DFT results

formula & symmetry & method & mixing enthalpy with respect to P4/nmm CsLiBr2 and P4/nmm CsLiCl2 [meV atom⁻¹] \\
\hline
CsLiBrCl & P4/nmm & PBEsol & 11.66 \\